DFT results

| compound | space group | functional | calculated band gap [eV] |
|---|---|---|---|
| HgGeO₃ | R32, #155 | WC | 0.0 |
| NaLaTi$_2$O$_6$ | P4/mmm | DFT-HSE06 | 3.3 |